crystal	space group	method	remark	energy of mixing ΔE_mix (reference states: Mo4Co3 and Nb4Co3, both in space group P6/mmm) [meV/atom]
Nb3MoCo3	P6mm	DFT-LDA	doubtful: it includes the strain energy of another functional's geometry	-38.30